{"formula": "Ga on As's site near the interface of Al2O3 on As-terminated GaAs(001)", "case": "1.5 Å into the GaAs from interface 2, the lower As-terminated (001) face of GaAs against Al2O3, at a site bonded to 1 Al + 1 As + 2 Ga", "xc": "DFT-HSE06", "remark": "one site in one model; this method missed its lab check", "69Ga isotropic hyperfine interaction at the main spin-bearing atom, charge state -1 [MHz]": 62.8}
{"formula": "V_As near the Al2O3/In0.5Ga0.5As(110) interface", "case": "depth 7.1 Å into In0.5Ga0.5As from interface 1 (top In0.5Ga0.5As(110)/Al2O3 interface), bonded to 2 Ga and 2 In", "xc": "DFT-HSE06", "remark": "one site in one model; this method missed its lab check", "69Ga isotropic hyperfine interaction at the main spin-bearing atom, charge state 0 [MHz]": 1559.0}